DFT results

Task: estimate the DFT-HSE06 result for Tl<sub>2</sub>AcPuS<sub>4</sub> (space group P2/m, no. 10).
Answer: theoretical bandgap energy 2.32 eV

Task: estimate the DFT-r2SCAN result for ZrPdZn<sub>2</sub> (space group Pmmn, no. 59).
Answer: Zr 4d PDOS per atom integrated over occupied states 3.7, occupied Zr 4d band center relative to the Fermi level -2.54 eV, Pd 4d PDOS per atom integrated over occupied states 9.3, occupied Pd 4d band center relative to the Fermi level -3.72 eV, Zn 3d PDOS per atom integrated over occupied states 9.9 and occupied Zn 3d band center relative to the Fermi level -7.81 eV

Q: What does r2SCAN+rVV10 give for manganese telluride (space group Pnma, no. 62)?
A: The density of states effective mass for electrons is 3.8 m0, the effective density of states in the conduction band at 300 K is 1.9e+20 cm^-3, the energy separation to the next conduction band of the same spin is 0.06 eV, the hole effective mass m<sub>p</sub>* is 1.6 m0, the valence-band density-of-states effective mass is 1.8 m0 and the effective DOS N<sub>v</sub> (T = 300 K) is 5.9e+19 cm^-3.
When MnTe (hexagonal, P63/mmc) is measured, the hole mass is 0.35 m_e (single crystal, 2.5e+17 carriers per cm³, 100 K, p-type, from thermopower and resistivity).

Task: estimate the r2SCAN+U shifted to the HSE06 gap result for Sr<sub>3</sub>NiGe<sub>2</sub>O<sub>8</sub> (space group P-3m1, no. 164).
Answer: threshold energy for direct absorption of 1 per micrometer 5.36 eV, theoretical onset energy in excess of the band gap E<sub>g</sub> 0.11 eV, threshold energy for direct absorption of 10 per micrometer 5.66 eV, direct absorption coefficient at 589 nm 0.00 per μm and ideal PCE at 0.5 μm absorber thickness (direct transitions only) 0.0 %

Task: estimate the DFT-r2SCAN result for Ni<sub>2</sub>RhPt<sub>3</sub> (space group P4/mmm, no. 123).
Answer: net magnetic moment μ 0.68 μB per atom

Q: What does DFT-r2SCAN give for HfNb<sub>2</sub>Fe (space group Cmcm, no. 63)?
A: The μ_Hf is -0.03 Bohr magnetons, the μ_Nb is -0.10 Bohr magnetons and the μ_Fe is 0.99 Bohr magnetons.

Q: What does r2SCAN+U give for Fe3Cr2V(PO4)6 (space group P1)?
A: The average volume per atom is 11.7 Å³/atom.

Q: What does r2SCAN+U give for SrMn<sub>2</sub>(PO<sub>4</sub>)<sub>2</sub> (space group P-1, no. 2)?
A: The Mn 3d PDOS per atom integrated over occupied states is 5.2, the manganese 3d band centre (filled states only, valence band top at zero) is -2.29 eV, the P 3p PDOS per atom integrated over occupied states is 1.0, the phosphorus 3p band centre (filled states only, valence band top at zero) is -6.03 eV, the O 2p PDOS per atom integrated over occupied states is 5.1 and the oxygen 2p band centre (filled states only, valence band top at zero) is -3.83 eV.